Computed values

| compound | symmetry | method | colour CIELAB (L*) | colour CIELAB (a*) | colour CIELAB (b*) | colour CIELAB (C*) |
|---|---|---|---|---|---|---|
| Zn3Ga2Al3 | Immm | DFT (r2SCAN) | 95 | -1 | -1 | 2 |
| Ni₄Sr₃Ge₄ | Immm | DFT (r2SCAN) | 76 | 2 | 7 | 7 |
| PdRhSi | F4̄3m | DFT (r2SCAN) | 80 | -4 | 11 | 12 |
| ZnRhSc | Cmcm | DFT (r2SCAN) | 75 | 0.00 | 6 | 6 |